[r2SCAN meta-GGA] Ga₇AgSi₈O₂₈ [P1]: cohesive energy = 5.59 eV atom⁻¹
[r2SCAN meta-GGA] Ir₇WN₁₆ (iridium tungsten nitride) [P1]: cohesive energy = 5.29 eV atom⁻¹